{"formula": "amorphous SiO2 with a surface F density of 4.1 nm⁻²", "case": "Mo(CO)6 adsorbed, simulation cell cross-section 1.45 nm²", "xc": "transition-state theory on r2SCAN+rVV10", "remark": "not checked against measurements; one patch of a glass that a learned potential made; the slab has a lower form", "Arrhenius parameter E_a of molecular desorption at 250 °C [eV]": 0.54, "lg(A/s⁻¹) for desorption of the undissociated molecule, T = 250 °C": 17.2, "base-10 logarithm of the rate constant for desorption of the intact molecule in s⁻¹ at 150 °C": 10.7, "base-10 logarithm of the rate constant for desorption of the intact molecule in s⁻¹ at 250 °C": 11.9, "base-10 logarithm of the rate constant for desorption of the intact molecule in s⁻¹ at 350 °C": 12.8}